| crystal | symmetry | case | functional | result |
|---|---|---|---|---|
| Hf3Ni4As4 | Fmm2 | - | B1WC | calculated widest band gap in the vicinity of the Fermi level 1.048 eV; calculated gap between the highest occupied and lowest unoccupied levels 1.048 eV |
| ordered Sn0.125Ge0.25Si0.625 | P3m1 | V(Sn)^{0} (next to 3 Ge and 1 Si), 48-atom cell | hybrid DFT (HSE06) | DOS within ~0.4 eV of EF 0.119 states/eV per atom |